{"compound": "Ba1 Co4 Lu1 O7", "space_group": "Pna2₁", "method": "r2SCAN+U", "electrons per atom (filled shells, Ba 5p)": 5.9, "band centre from the valence band top (filled shells, Ba 5p) [eV]": -12.07, "electrons per atom (filled shells, Lu 5d)": 1.2, "band centre from the valence band top (filled shells, Lu 5d) [eV]": -3.69, "electrons per atom (filled shells, Lu 4f)": 14, "band centre from the valence band top (filled shells, Lu 4f) [eV]": -2.42}
{"compound": "α-Pb₂BiVO₆", "method": "r2SCAN+rVV10", "electrons per atom (filled shells, Pb 6s)": 1.8, "band centre from the valence band top (filled shells, Pb 6s) [eV]": -5.53, "electrons per atom (filled shells, Pb 6p)": 1.0, "band centre from the valence band top (filled shells, Pb 6p) [eV]": -3.15, "electrons per atom (filled shells, Bi 6s)": 1.7, "band centre from the valence band top (filled shells, Bi 6s) [eV]": -8.21}
{"compound": "BaBiO(AsO4)", "space_group": "C2/m", "method": "DFT-r2SCAN", "electrons per atom (filled shells, As 4s)": 0.5, "band centre from the valence band top (filled shells, As 4s) [eV]": -7.90, "electrons per atom (filled shells, As 4p)": 1.2, "band centre from the valence band top (filled shells, As 4p) [eV]": -4.34, "electrons per atom (filled shells, O 2p)": 5.1, "band centre from the valence band top (filled shells, O 2p) [eV]": -1.98}
{"compound": "Ca2 Mg1 Pt3 Si4", "space_group": "P-4m2", "method": "DFT-r2SCAN", "electrons per atom (filled shells, Pt 5d)": 9.1, "band centre from the Fermi level (filled shells, Pt 5d) [eV]": -4.27, "electrons per atom (filled shells, Si 3p)": 3.3, "band centre from the Fermi level (filled shells, Si 3p) [eV]": -3.44}
{"compound": "Cd1 Mg1 S1 Se1", "space_group": "P3m1", "method": "r2SCAN+rVV10", "electrons per atom (filled shells, Cd 4d)": 10, "band centre from the valence band top (filled shells, Cd 4d) [eV]": -7.76, "electrons per atom (filled shells, Se 4p)": 5.3, "band centre from the valence band top (filled shells, Se 4p) [eV]": -1.92, "electrons per atom (filled shells, S 3p)": 5.4, "band centre from the valence band top (filled shells, S 3p) [eV]": -2.46}
{"compound": "Ba1 F3 H1 Mg1", "space_group": "Cmcm", "method": "DFT-r2SCAN", "electrons per atom (filled shells, Ba 5p)": 5.9, "band centre from the valence band top (filled shells, Ba 5p) [eV]": -10.84, "electrons per atom (filled shells, H 1s)": 1.7, "band centre from the valence band top (filled shells, H 1s) [eV]": -1.06, "electrons per atom (filled shells, F 2p)": 5.8, "band centre from the valence band top (filled shells, F 2p) [eV]": -3.58}
{"compound": "La1 O4 Pt2", "space_group": "I4₁/a", "method": "DFT-r2SCAN", "electrons per atom (filled shells, O 2p)": 4.8, "band centre from the Fermi level (filled shells, O 2p) [eV]": -4.15}
{"compound": "Cu3 La4 Sb8", "space_group": "I-42m", "method": "r2SCAN+rVV10", "electrons per atom (filled shells, La 5d)": 2.2, "band centre from the Fermi level (filled shells, La 5d) [eV]": -2.62, "electrons per atom (filled shells, La 4f)": 0.2, "band centre from the Fermi level (filled shells, La 4f) [eV]": -1.54, "electrons per atom (filled shells, Cu 3d)": 9.7, "band centre from the Fermi level (filled shells, Cu 3d) [eV]": -3.24}
{"compound": "F9 O3 V4", "space_group": "P1", "method": "r2SCAN+U", "electrons per atom (filled shells, V 3d)": 2.9, "band centre from the valence band top (filled shells, V 3d) [eV]": -3.50, "electrons per atom (filled shells, O 2p)": 4.6, "band centre from the valence band top (filled shells, O 2p) [eV]": -3.92, "electrons per atom (filled shells, F 2p)": 5.6, "band centre from the valence band top (filled shells, F 2p) [eV]": -4.92}
{"compound": "Bi2 Fe1 La4", "space_group": "I4/mmm", "method": "r2SCAN+rVV10", "electrons per atom (filled shells, La 5d)": 2.2, "band centre from the Fermi level (filled shells, La 5d) [eV]": -2.03, "electrons per atom (filled shells, La 4f)": 0.2, "band centre from the Fermi level (filled shells, La 4f) [eV]": -1.38, "electrons per atom (filled shells, Fe 3d)": 7.0, "band centre from the Fermi level (filled shells, Fe 3d) [eV]": -1.75}
{"compound": "C15H18Br3ClO3", "space_group": "C2", "method": "r2SCAN+rVV10", "electrons per atom (filled shells, Br 4p)": 5.1, "band centre from the valence band top (filled shells, Br 4p) [eV]": -1.78, "electrons per atom (filled shells, Cl 3p)": 5.1, "band centre from the valence band top (filled shells, Cl 3p) [eV]": -2.53}
{"compound": "Au3 Cu2 Ga1", "space_group": "Cmmm", "method": "DFT-r2SCAN", "electrons per atom (filled shells, Ga 4p)": 2.5, "band centre from the Fermi level (filled shells, Ga 4p) [eV]": -4.53}
{"compound": "In1 Ni6 Zn1", "space_group": "P4/mmm", "method": "DFT-r2SCAN", "electrons per atom (filled shells, Ni 3d)": 8.9, "band centre from the Fermi level (filled shells, Ni 3d) [eV]": -1.81, "electrons per atom (filled shells, Zn 3d)": 10, "band centre from the Fermi level (filled shells, Zn 3d) [eV]": -7.17, "electrons per atom (filled shells, In 5s)": 1.3, "band centre from the Fermi level (filled shells, In 5s) [eV]": -6.93}
{"compound": "Ge3 Pd4 Sr2 Zn1", "space_group": "P-4m2", "method": "DFT-r2SCAN", "electrons per atom (filled shells, Ge 4p)": 3.2, "band centre from the Fermi level (filled shells, Ge 4p) [eV]": -2.94}
{"compound": "Fe8 Ga1 Nb3", "space_group": "P3m1", "method": "DFT-r2SCAN", "electrons per atom (filled shells, Ga 4p)": 2.7, "band centre from the Fermi level (filled shells, Ga 4p) [eV]": -3.59}
{"compound": "high-pressure orthorhombic iron tetraphosphide", "method": "DFT-r2SCAN", "electrons per atom (filled shells, Fe 3d)": 7.1, "band centre from the valence band top (filled shells, Fe 3d) [eV]": -1.66, "electrons per atom (filled shells, P 3p)": 3.4, "band centre from the valence band top (filled shells, P 3p) [eV]": -4.66}